Li2NbO3 [C2/m] by DFT-r2SCAN => electron density-of-states effective mass 3.4 m_0, effective density of states for electrons at T = 300 K 1.6e+20 cm⁻³, energy difference between the first and second conduction bands 0.62 eV, effective mass of holes 2.3 m_0, hole DOS effective mass 2.9 m_0, valence-band effective DOS at 300 K 1.2e+20 cm⁻³
BiScWO6 [P-31c] by DFT-r2SCAN => band gap pressure coefficient -35.9 meV/GPa, theoretical derivative of the band gap with respect to ln V 4.84 eV, theoretical volume deformation potential of the minimum direct band gap 3.96 eV, hydrostatic bulk modulus 135 GPa
Ti2TaB4 [Immm] by DFT-r2SCAN => Vzz(Ti) -1.25 ×10²¹ V/m², EFG asymmetry parameter η at the Ti site 0.99, magnitude of the Ti quadrupole coupling constant 7.48 MHz, highest-frequency Ti NQR line 1.43 MHz, Vzz(Ta) 12.1 ×10²¹ V/m², EFG asymmetry parameter η at the Ta site 0.31
MgCo3B2 [P6/mmm] by DFT-r2SCAN => cell volume per atom 9.9 Å³/atom